Computed values

α-cristobalite SiO2(101) with 4.9 single silanols per nm², band of the symmetric Si-C stretch of CH3 bonded to Si (mixed with the symmetric Si-O stretch of O bonded to two Si; one mode per cell) at the reacting site before the step O-SiMe3* + SiH2Cl2 → O-SiH2Cl* + SiMe3Cl (earlier: SiMe3(NMe2) binds at O-H and loses NMe2 as HNMe2), 1.6 nm² cell
functional: r2SCAN+rVV10
remark: less sure, as it couples to atoms that were held
band composition (share of the assigned motion): 72 %